formula & case & theory & remark & result \\
\hline
the aqueous reaction H2O + In(OH)2(OInF2(H2O))(H2O) → InF2(OH)(H2O) + In(OH)3(H2O) & undissociated molecules at 1 mol/L in pure water, no explicit solvent & ωB97M-V/C-PCM//B3LYP-D4 & checked against only a few measurements & Gibbs energy of reaction at 25 °C 45.8 kJ/mol \\
reaction HBr + Sn(OH)₃(OSn(OH)₃) → SnBr(OH)₃ + Sn(OH)₄ in aqueous solution & 1 molar in pure water, molecules treated as undissociated, explicit solvent omitted & ωB97M-V/SMD//B3LYP-D4 & checked against only a few measurements & Gibbs energy of reaction at 25 °C -77.8 kJ/mol; electronic energy of reaction -65.2 kJ/mol \\